a-SiN:H with 20 at.% H (Si<sub>44</sub>N<sub>62</sub>H<sub>26</sub> model), reaction Si-H + HF → Si-F + H2 of one molecule with one Si-H bond, evaluated at one typical 1.47 Å bond, with the attacked Si centre forming one Si–H bond (1.47 Å) and three Si–N bonds (1.74, 1.75, 1.77 Å), and the displaced H linked to 1 Si
functional: rev-vdW-DF2 on r²SCAN+rVV10 geometries
remark: the same calculation in r2SCAN+rVV10 missed its lab check on reaction energies; the glass is a bond-switching model
reaction energy (from the free gas and the empty glass, with the by-product removed to the gas, negative if favourable): -1.35 eV

one F atom on free-standing monovacancy (V_C) graphene
functional: transition-state theory on HSE06-D3(BJ) on r²SCAN+rVV10 geometries
remark: not checked against measurements; only between two bound sites, not for getting free; rough, by a factor of ten or more; no tunnelling
log10 of the rate of crossing the barrier through the sheet in s⁻¹ (from where it lands, 25 °C): -33.4
log10 of the rate of crossing the barrier through the sheet in s⁻¹ (from where it lands, 400 °C): -7.6

a-InGaZnO<sub>4</sub> (cooling rate 3 K/ps), Ga atom (bonded to 5 O; 2.94 Å from the defect) at an O vacancy holding one H (charge +1; as H on metal; the missing O was bonded to 3 In; nearest metals In at 1.9 Å, In at 2.2 Å, In at 2.3 Å, Ga at 2.9 Å and Ga at 3.5 Å)
functional: LAK on r²SCAN geometries
remark: such values missed their lab check; a learned potential made the glass
quadrupole coupling C_Q of ⁷¹Ga: -9.1 MHz

Pca2₁ HfO<sub>2</sub> with 6.25% Er on cation sites, compensated by vacancies on 1.56% of O sites, (111) film, +2% biaxial strain, Hf<sub>30</sub>Er<sub>2</sub>O<sub>63</sub> SQS cell, single domain, axis 1 = long axis, axis 3 ∥ P (fluorite reference)
functional: LDA
remark: not checked against measurements
piezoelectric constant d33,f of a clamped film (along its normal): 0.76 pm/V

Si<sub>0.5</sub>Ge<sub>0.5</sub>(100)-2×1 with one Cl saturating the dangling bond of each dimer atom, etch step (*Ge)(*Si)GeCl2 + Cl2(g) → (*Ge)GeCl3 + *SiCl (Cl2 breaking the Ge-Si back bond; once the site has reacted with 1 Cl2), at the Ge that starts bonded to Cl at 2.18, Cl at 2.27, Si at 2.44 and Ge at 2.52 Å, whose 2.44 Å bond breaks, 1.22 nm² cell
functional: rev-vdW-DF2//r²SCAN+rVV10
remark: not checked against measurements; includes the strain of a crowded layer; one random arrangement of the alloy
reaction energy (from the separated reactants to the product): -2.32 eV

otherwise H-covered Si(001)-2×1, reaction GeH3CH3(g) → GeH2CH3* + H* (dissociative adsorption) at the two atoms of one dimer (bare Si and bare Si), 2.36 nm² cell
functional: transition-state theory on HSE06-D3(BJ)//r²SCAN+rVV10
remark: r2SCAN+rVV10 missed its lab check on barriers
log10 of the rate constant of crossing the barrier in s⁻¹ (from the adsorbed state, 800 °C): 10.7
log10 of the rate constant of crossing the barrier in s⁻¹ (from the adsorbed state, 1000 °C): 10.9

polar orthorhombic (Pca21) Hf0.5Zr0.5O2 with Sc on 6.25% of the cation sites and compensating vacancies on 1.56% of the O sites, (111) film at 0% biaxial strain, one quasi-random Hf15Zr15Sc2O63 cell, uniform polarization reversal with the polar and spacer layers swapping roles
functional: r²SCAN+rVV10
volume per cation site (at the transition state): 33.41 Å³
calculated band gap (at the transition state): 4.31 eV

gas-phase dissociative electron attachment e⁻ + SiPh(OMe)3 → Si(OMe)3 + Ph⁻
functional: ωB97M-V//ωB97X-D3(BJ)
remark: not checked against measurements
thermochemical threshold energy at 0 K: 3.56 eV

Ir (Fm-3m, #225), substitutional Os on the Ir site at the (111) intrinsic stacking fault
functional: RPBE on r²SCAN geometries
remark: not checked against measurements
segregation energy (on the site nearest the fault plane, negative if bound): -0.072 eV

H_O in a-GaZnO (Ga:Zn = 2:1), mean over 4 sites with 2×Ga + 2×Zn around each
functional: HSE06
remark: a learned potential made the glass; not checked against measurements; leaves out levels buried in the valence band; some of its traps are shallow in r2SCAN, and may ionise in a larger cell
filled Kohn-Sham defect level relative to the conduction band minimum (charge -1): -1.46 eV

Y in place of Hf at the 180° domain wall on (100) in polar orthorhombic (Pca21) HfO2, with the tetragonal pattern kept and the polar layers in register, charge -1, defect at (0.5, 0, 0.5) of the non-polar parent's cell, one defect per 51 Å² of wall, wall moving with oxygen staying in its cation tetrahedron
functional: HSE06 on r²SCAN+rVV10 geometries
remark: not checked against measurements; depends on the cell's width
barrier for the same area of wall without the defect: 0.337 eV

the gas-phase dissociation Cu(NMe2)2⁻ → Cu(NMe2) + NMe2⁻
functional: ωB97M-V//ωB97X-D3(BJ)
remark: not checked against measurements; the double hybrid and the other functionals disagree
dissociation energy at 0 K: 3.62 eV

polar orthorhombic (Pca21) Hf<sub>0.5</sub>Zr<sub>0.5</sub>O<sub>2</sub> with Si on 6.25% of the cation sites, (111) thin film under 0% biaxial strain, one quasirandom Hf<sub>15</sub>Zr<sub>15</sub>Si<sub>2</sub>O<sub>64</sub> supercell
functional: r²SCAN+rVV10
remark: not checked against measurements
lattice constant a: 5.276 Å
lattice constant b: 5.029 Å
lattice constant c: 5.039 Å

bare Cu(111) slab, reaction HfCp(NMe2)3 → Hf(C5H5)(NMe2)2* + NMe2* (HfCp(NMe2)3 = (cyclopentadienyl)tris(dimethylamido)hafnium) at a full inhibitor layer of methanesulfonic acid (bound by MeSO3H → CH3SO3* + ½ H2; 5.4 per nm²), less one molecule per cell,, at a gas pressure of 10 Pa, in a 1.48 nm² simulation cell
functional: transition-state theory on r²SCAN+rVV10
remark: not checked against measurements; an unconfirmed saddle; the inhibitors move aside, over an unknown barrier; the product can fall back, so it assumes a further step that takes 1 s; the reference layer relaxed to a lower form; with estimated vibrations
log10 of the net rate per site in s⁻¹, ignoring competing reactions (150 °C): -25.3
log10 of the net rate per site in s⁻¹, ignoring competing reactions (250 °C): -23.7
log10 of the net rate per site in s⁻¹, ignoring competing reactions (350 °C): -22.7

gaseous NFBr, name: bromofluoronitrogen
functional: ωB97M-V without VV10//ωB97X-D3(BJ)
remark: not checked against measurements
mean static electronic polarizability: 5.14 Å³

substitutional Si on the Se site in freestanding 1T-PtSe<sub>2</sub> monolayer
functional: HSE06
remark: such sites, shapes and spins missed their lab check
net spin moment (charge +1): 1 μB
distance from the Si atom to its nearest neighbour, Pt (charge +1): 2.26 Å
Bader charge of the Si atom (charge +1): 1.81 e
net spin moment (charge 0): 0.0 μB
distance from the Si atom to its nearest neighbour, Pt (charge 0): 2.28 Å
Bader charge of the Si atom (charge 0): 1.85 e

bare (0001)-oriented α-Al<sub>2</sub>O<sub>3</sub> substrate, ordered monolayer of the phosphonic acid C8H19O3P (R-PO(OH)2 → RPO3H* + H*, R = octyl, H* on a surface anion), coverage 3.41 molecules nm⁻², 2 per surface cell
functional: rev-vdW-DF2
remark: this kind of calculation missed its lab check; such changes were mostly too negative; protons moved, so the layer isn't quite the equation's product; includes a rearrangement of the surface
change in work function on coating (the step in the vacuum level, with no band bending): 0.30 eV

CsCl-type LiAg (Pm-3m), r2SCAN structure
functional: r²SCAN + Boltzmann transport with a constant mean free path
remark: this method missed its lab check
ordinary weak-field Hall coefficient at 295 K (negative if electron-like): -1.21 ×10⁻¹⁰ m³/C

gas-phase reaction IrCp(CO)(CNMe) → IrCp(CNMe) + CO, CNMe: methyl isocyanide
functional: CCSD(T)//PBE0-D3(BJ)
remark: not checked against measurements; a ground state's spin is unsure
bond dissociation enthalpy at 298 K: 289.0 kJ/mol

aluminum-doped tetragonal Hf<sub>0.5</sub>Zr<sub>0.5</sub>O<sub>2</sub> (space group P42/nmc) with Al on 6.25% of its cation sites and compensating vacancies on 1.56% of its O sites, 0% biaxial strain relative to the polar phase's (001) plane, lowest-energy orientation for this phase, one Hf<sub>15</sub>Zr<sub>15</sub>Al<sub>2</sub>O<sub>63</sub> SQS cell
functional: r2SCAN
remark: not checked against measurements; the tetragonal cell is distorted, and is tetragonal only on average
mean optical permittivity: 4.70

Si-doped m-HfO<sub>2</sub> (P21/c), 12.5 cat% Si, zero external stress, random alloy modelled by one Hf<sub>28</sub>Si<sub>4</sub>O<sub>64</sub> SQS
functional: LDA
remark: the monoclinic phase is strongly distorted
mean static permittivity (at fixed strain): 17.9
lowest principal static permittivity (at fixed strain): 15.1
middle principal static permittivity (at fixed strain): 18.5
highest principal static permittivity (at fixed strain): 20.2

the aqueous conversion of [Cu(C2HO4)(H2O)5]⁺ (octahedral, doublet, ligand bound by 1 carboxyl O, protonated at carboxyl O) to [Cu(C2HO4)(H2O)3]⁺ (square pyramidal, doublet, ligand bound by 2 carboxyl O, protonated at carboxyl O), balanced by liquid water; ligand, in any protonation state: oxalate
functional: PBE0-D3(BJ)/SMD//B3LYP-D4 with no outer waters
remark: not checked against measurements
standard Gibbs energy change at 25 °C: -2.0 kJ/mol

isolated Co adatom on a pseudomorphic Ti monolayer on Ta(110)
functional: transition-state theory on PBEsol
remark: not checked against measurements; functionals disagree on its spin; the added element's arrangement is assumed; the prefactor is assumed, and may be tenfold off
rate per path of exchange with a surface atom (25 °C): 0.041 s⁻¹
rate per path of exchange with a surface atom (100 °C): 23 s⁻¹
rate per path of exchange with a surface atom (250 °C): 30000 s⁻¹
rate per path of exchange with a surface atom (400 °C): 1.6e+06 s⁻¹

the gas-phase dissociative ionization e⁻ + TeH(OMe) → Te(OMe) + H⁺ + 2 e⁻
functional: CCSD(T)//ωB97X-D3(BJ)
remark: not checked against measurements
thermochemical threshold energy at 0 K: 16.23 eV

the gas-phase dissociation GeCl3(NMe2) → GeCl2(NMe2) + Cl
functional: B2GP-PLYP-D3(BJ)//ωB97X-D3(BJ)
remark: not checked against measurements
bond dissociation energy at 0 K: 3.75 eV

α-TeO2 (P41212), P on Te's site
functional: r2SCAN
unpaired electrons (charge +1): 0.0
unpaired electrons (charge 0): 1
unpaired electrons (charge -1): 0.0
local moment on the P atom (charge 0, in its PAW sphere): 0.01 μB

a-In–Ga–Zn–O with cation ratio In:Ga:Zn = 2:2:1, Zn atom (neighbours O at 1.89, 1.95, 1.98 and 2.22 Å; nearest metal In at 3.14 Å), pristine, quenched model 2
functional: r2SCAN
remark: not checked against measurements; a learned potential made the glass
initial-state Zn 1s binding-energy shift (relative to its element's mean in the defect-free film): -0.21 eV

dissociation H<sub>3</sub>PO<sub>2</sub> ⇌ H<sub>2</sub>PO<sub>2</sub>⁻ + H⁺ in water, ligand, in any protonation state: hypophosphite
functional: PBE0-D3(BJ)/SMD//B3LYP-D4 with no outer waters and a literature proton hydration energy
remark: the same calculation in ωB97M-V/SMD missed its lab check; the method's mean absolute error on like measurements is 3.8 log units
pKa at 25 °C: 4.0

electron-attachment-induced cleavage of vapor-phase IrF<sub>2</sub>Cl into neutral IrF<sub>2</sub> and the atomic chlorine anion
functional: ωB97M-V//ωB97X-D3(BJ)
remark: not checked against measurements
thermochemical threshold energy at 0 K: -1.19 eV

NbP (I4<sub>1</sub>md, #109), freestanding [100]-oriented nanowire, 0.61 nm in diameter,, 6 atoms per unit cell, composition Nb<sub>3</sub>P<sub>3</sub>, T = 300 K, transport along the wire axis
functional: PBEsol + non-self-consistent spin-orbit coupling on rescaled r²SCAN geometries
remark: not checked against measurements
ballistic conductance: 4.91 G₀
ballistic conductance per cross-sectional area: 1.34 ×10¹⁵ S/m²
ratio to the bulk's ballistic conductance per area: 23.1
ratio to the bulk's conductivity (at the same constant relaxation time): 27.4

CH<sub>3</sub>C(CH)O* → CH<sub>3</sub>CCH* + O* on N/Ti-terminated TiN(100)
functional: rev-vdW-DF2
C-O distance in the transition state (breaking bond): 2.26 Å
magnitude of the transition state's imaginary frequency (rigid slab): 269 cm-1
net Bader charge on the adsorbate in the transition state: -0.96 e
zero-point correction to the forward barrier: -0.10 eV

half-Heusler MgPdSb (F-43m)
functional: r²SCAN + Boltzmann transport with electron-phonon scattering
remark: this method missed its lab check on Hall coefficients for a constant mean free path
ordinary weak-field Hall coefficient at 295 K (negative if electron-like): 2.04 ×10⁻¹⁰ m³/C
phonon-limited Hall mobility at 295 K: 20 cm²/(V s)